cubic GeC₂N₄ (Pn3̄m) by hybrid DFT (HSE06) -> crystal density 1.582 g/cm³, mean nearest-neighbor separation 1.280 angstrom, a-axis lattice constant 6.844 angstrom
Ru2Ge3 (I4/mmm) by DFT (r2SCAN) -> crystal density 9.588 g/cm³, mean nearest-neighbor separation 2.592 angstrom, avg. distance from Ge to its 14 NNs 2.847 angstrom [measured: Ru2Ge3 (orthorhombic, Pbcn): density 9.23 g/cm³]